| Crystal | Space group | Method | Remark | Energy of formation [eV per atom] | observed |
|---|---|---|---|---|---|
| RbF | Fm-3m, no. 225 | PBEsol | doubtful: it includes the strain energy of another functional's geometry | -2.9 | formation enthalpy = -549.3 kJ/mol, or -2.847 eV/atom (298 K) |
| β-quartz SiO2 | - | r²SCAN | - | -3.0 | SiO2 (cristobalite): formation enthalpy = -909.5 kJ/mol (298 K) |